Calculated properties

AM05 predicts that Cl2LiNa in Amm2, orthorhombic (remark: doubtful: it includes the strain energy of another functional's geometry) has an enthalpy of mixing ΔH_mix from the P63/mmc end members LiCl and NaCl of 41.72 meV atom⁻¹.